DFT results

V2Cl2FBr3, ultrathin sheet
functional: rVV10
remark: doubtful
E_vac − E_F: 5.89 eV

TiNbO4, (100)-oriented film, approximately 10 Å in thickness, {110}-oriented with respect to the parent tetragonal axes
functional: GGA-PBEsol
E_vac − E_F: 4.79 eV

(110)-oriented MnCoNi2B2 surface [Fmm2], film thickness 3.6 Å
functional: GGA-PBEsol
E_vac − E_F: 4.55 eV

ReCoB, (100)-oriented film, ca. 8 Å thick, outermost cobalt exchanged for gold
functional: LDA
E_vac − E_F: 5.41 eV

(110)-oriented HfTi2Fe surface [P4/mmm], film thickness 4.2 Å
functional: LDA
remark: doubtful
E_vac − E_F: 4.22 eV

(100)-oriented BaSrSi4 surface [I-4m2], film thickness 9.0 Å
functional: PBE+D3(BJ)
E_vac − E_F: 2.94 eV

(11-20)-oriented LiSn2As2 surface [R-3m], film thickness 6.0 Å
functional: GGA-PBEsol
E_vac − E_F: 4.19 eV

(001)-oriented δ′-Ti2N surface [I41/amd], film thickness 13.2 Å
functional: GGA-PBEsol
E_vac − E_F: 3.64 eV